Simulation summary

At the GGA-PBEsol level, Mo impurity at the Σ5 (210)[001] symmetric tilt grain boundary in face-centered cubic Ir (0.83 nm² per solute atom) (remark: the same calculation in r2SCAN missed its lab check) shows an impurity segregation energy from substitutional solution in bulk iridium, energetically most favourable site (negative if bound) of -0.09 eV.